Computed values

- silanol-terminated SiO2 (α-cristobalite, (101) face) with 4.9 single ≡Si–OH sites per nm², C atom (in C7H9O3Ru; bonded to H, O and 2 C; one of 2 alike) of the adsorbed product of the step O-Ru(EtCp)* + O3 → O-Ru(EtCpO3)* (earlier: Ru(EtCp)(dmpd) binds at O-H and loses dmpd as Hdmpd; dmpd = 2,4-dimethylpentadienyl), coverage 0.61 per nm²: HSE06 ΔSCF on r2SCAN+rVV10 geometries (remark: its lab check passed, but had no case like this; the product may have lower forms) BE(C 1s) relative to E_vac of the surface prior to adsorption (single-line experimental calibration) 292.10 eV
- hydroxylated m-HfO2(-111) slab with 2.3 singly coordinated and 2.3 bridge-bonded OH groups per nm² of surface, C atom (in C2H6In; bonded to 3 H and In; one of 2 alike) of the adsorbed product of the step O-H* + InMe3 → O-InMe2* + CH4, coverage 0.76 per nm²: HSE06 ΔSCF on r2SCAN+rVV10 geometries (remark: its lab check passed, but had no case like this; the product may have lower forms) BE(C 1s) relative to E_vac of the surface prior to adsorption (single-line experimental calibration) 288.91 eV
- adsorbate-free β-Si3N4(0001), C atom (in C8H12Pt; bonded to 2 H and C, and to Si of the surface) of reacted Pt(MeCp)Me3 (split into C9H15Pt (on N and Si) and H (on N)), coverage 0.67 per nm²: HSE06 ΔSCF on r2SCAN+rVV10 geometries (remark: its lab check passed, but had no case like this; the surface is metastable, as it has a lower form; other products may be lower) BE(C 1s) relative to E_vac of the surface prior to adsorption (single-line experimental calibration) 290.32 eV
- Si(100)-(2×1), with one NH2 and one H on each dimer, and every NH2 on the same side of the row, C atom (in C5H2F6O2; bonded to 3 F and C; one of 2 alike) of reacted hexafluoroacetylacetone (enol) (inserted into a surface Si-Si bond), coverage 0.85 per nm²: r2SCAN ΔSCF on r2SCAN+rVV10 geometries (remark: its lab check passed, but had no case like this; other products may be lower; less sure, as electrons probably drifted into a level that the hole pulls down) BE(C 1s) relative to E_vac of the surface prior to adsorption (single-line experimental calibration) 296.82 eV
- bare Si0.5Ge0.5(100), with buckled dimers (p(2×2)), C atom (in CO; bonded to O, and to Si of the surface) of reacted Mo(CO)6 (split into C5MoO5 (on Ge and Si) and CO (on Si)), coverage 0.82 per nm²: HSE06 ΔSCF on r2SCAN+rVV10 geometries (remark: its lab check passed, but had no case like this; one random arrangement of the alloy; other products may be lower; less sure, as electrons probably drifted into a level that the hole pulls down) BE(C 1s) relative to E_vac of the surface prior to adsorption (single-line experimental calibration) 292.08 eV
- clean Ru(0001), C atom (bonded to 3 H and C; one of 8 alike) of intact adsorbed Hf(OiPr)4, coverage 0.63 per nm²: PBEsol ΔSCF on r2SCAN+rVV10 geometries (remark: its lab check passed, but had no case like this) C 1s binding energy (referenced to the Fermi level, calibrated to one measured line) 284.39 eV
- hydroxylated wurtzite ZnO(0001), with 5.6 bridging OH per nm², C atom (in CH3Ga; bonded to 3 H and Ga) of the adsorbed product of the step O-H* + O-GaMe2* → (O)2GaMe* + CH4 (earlier: GaMe3 binds at O-H and loses Me as CH4), coverage 0.92 per nm²: HSE06 ΔSCF on r2SCAN+rVV10 geometries (remark: its lab check passed, but had no case like this; the slab has an unscreened polarization field; the slab's own field lowers the top's lines by roughly 0.2 eV against the substrate's; the product may have lower forms) BE(C 1s) relative to E_vac of the surface prior to adsorption (single-line experimental calibration) 287.34 eV
- bare AlN(10-10), C atom (bonded to H, 2 C and N; one of 2 alike) of intact adsorbed SiH3(NiPr2), coverage 1.08 per nm²: PBEsol ΔSCF on r2SCAN+rVV10 geometries (remark: its lab check passed, but had no case like this; at best metastable, as a reacted form is lower) BE(C 1s) relative to E_vac of the surface prior to adsorption (single-line experimental calibration) 291.40 eV
- clean Cu(100), C atom (in C2H6N; bonded to 3 H and N; one of 2 alike) of reacted Sn(NMe2)4 (split into C6H18N3Sn (on Cu) and C2H6N (on Cu)), coverage 0.99 per nm²: RPBE ΔSCF on r2SCAN+rVV10 geometries (remark: its lab check passed, but had no case like this; other products may be lower) C 1s binding energy (referenced to the Fermi level, calibrated to one measured line) 284.81 eV